Computed values

[DFT-HSE06] wurtzite AlN (space group P63mc), Mg on Al's site next to Mg on Al's site, charge 0, spin 1, about Cs symmetry, nucleus: Al with 4 N at 1.87 to 1.91 Å, 2.93 Å from the atom with the most spin: ²⁷Al nuclear quadrupole coupling constant (NQCC) = 5.03 MHz, EFG asymmetry parameter η = 0.33, Voronoi spin population of the atom = -0.005 electrons, s-projected spin magnetization within the atom's PAW sphere = -0.003 electrons, p-projected spin magnetization within the atom's PAW sphere = -0.006 electrons, d contribution to the site's PAW-sphere spin magnetisation = 0.004 electrons
[PBEsol on HSE06 geometries] theta-aluminium oxide, silicon substituting for aluminum (SiAl), charge 0, spin 1/2, on the Al site with 4 O at a mean 1.77 Å, about C1 symmetry, nucleus: Al with 6 O at 1.82 to 2.01 Å, 3.28 Å from the atom with the most spin (remark: this charge is never the stable one): ²⁷Al nuclear quadrupole coupling constant (NQCC) = -4.69 MHz, Voronoi spin population of the atom = 0.018 electrons